DFT results

| Formula | Space group | System | Theory | Remark | Result |
|---|---|---|---|---|---|
| gallium zinc oxide (amorphous, 1 Ga per 2 Zn) | - | O atom (bonded to 1 Ga and 3 Zn; 2.70 Å from the defect) at interstitial H (charge -1; as H on metal; nearest metals Zn at 1.6 Å, Zn at 2.0 Å, Zn at 2.7 Å, Zn at 2.9 Å and Zn at 3.0 Å) | r2SCAN meta-GGA | not checked against measurements; a learned potential made the glass; usually not the lowest form at this charge; includes a lasting rearrangement of the glass; without the cell's charged background, about 0.2 eV higher per unit of positive charge; with the core hole its sign may differ | initial-state contribution to the O 1s binding energy shift from the average over O atoms in the defect-free film 0.17 eV; initial-state O 1s core-level shift (CLS) from the same atom's binding energy in the pristine structure -0.14 eV |
| zinc-blende GaP | F-43m, No. 216 | (O_P–H_i) defect complex, charge +2, Cs symmetry, local vibrational mode: the 4th highest of 4, in a phonon gap | r2SCAN meta-GGA | its lab check passed, but had no case like this | wave number within the harmonic approximation 295 cm⁻¹; ω_harm (¹⁶O→¹⁸O at defect O) 284 cm⁻¹ |